YNi2Si [Pnma], dilute Ba solute by r²SCAN (remark: it replaces Y) => enthalpy of solution at saturation 2.05 eV, volume change ΔV 10.1 Å³ per solute atom
cubic Sc2O3 [Ia-3], Zn incorporated on the Sc sublattice, site 8a at 0 0 0, in the growth that favours it most by r2SCAN with HSE06 band edges => formation energy for EF in the middle of the band gap 0.33 eV
NbS4(11-1) surface [C2/c], terminated by 3 S over S, from the bulk band edges by HSE06 => electron affinity (EA) 3.53 eV
Si3N4, C migration by the vacancy mechanism, β-phase, on N's site, paired with a vacancy of N, charge 0 by r²SCAN (remark: In r2SCAN a form with the empty site further from the guest, or the host further rearranged, lies up to 0.4 eV below the lowest compact form; The program warned of excitonic_instability at the lowest form or on the highest hop, so an electronic state may not be the lowest; At the highest saddle the closed shell isn't the lowest electronic state; this method missed its lab check) => Em (at least along [0 0 1]) 5.19 eV